Formula & Symmetry & Theory & Result \\
\hline
TaNi3 & Pmmn & DFT (r2SCAN) & mass density 12.30 g/cm³; energy relative to competing phases 5 meV/atom; N(EF) 0.59 per eV per atom \\
Sc2SCl2 & R-3m, rhombohedral & DFT (r2SCAN) & compression modulus 24 GPa \\